We ran r²SCAN on CaLaCuS3 (Cmcm) and found that its density is 4.158 g/cm³, its mean distance to the nearest neighbour is 2.518 Å, its lattice constant a is 3.954 Å, its lattice constant b is 12.51 Å, its lattice constant c is 10.93 Å and its mean distance from the La site to its 6 nearest neighbours is 2.877 Å.

When Rb2SrSn2Te4 (rubidium strontium tin telluride) (C2/m) is calculated with HSE06, the mean distance from the Te site to its first shell of neighbours is 3.165 Å.